DFT results

The etch step (*Si)2(*SiF)SiF + HF(g) → (*Si)(*SiF)SiF2 + *SiH (HF breaking the Si-Si back bond; doped with As; As in place of a subsurface Si, two bonds from the site) on Si(100)-2×1 with the dangling bond of every dimer atom saturated by one F (1.18 nm² slab model) was studied in r2SCAN+rVV10 (remark: a state is metallic, and so sensitive to the k-mesh; for very heavy doping, and the dopant's effect is uncertain by about 0.1 eV), where its ZPE(product) − ZPE(separated reactants) equals 0.02 eV.